First-principles data

W4Ir5Zn (P4/mmm), (101) surface, 11.0 Å film; r2SCAN; computed VBM–CBM gap: 0.00 eV
Pd7AgSe2 (I4/mmm); SG4; electronic density of states near the Fermi level (within about 0.4 eV): 0.651 states/eV per atom